First-principles data

1. LaRh2AsP (P4/nmm, No. 129): r2SCAN ε″ (interband, 0.5 eV) 62, ε″ (interband, 0.75 eV) 39, ε″ (interband, 1 eV) 27, ε″ (interband, 1.25 eV) 23, ε″ (interband, 1.5 eV) 19, ε″ (interband, 2 eV) 14
2. Mg5Pd6Al (Immm, No. 71): r2SCAN ε″ (interband, 3 eV) 6.0, ε″ (interband, 5 eV) 4.4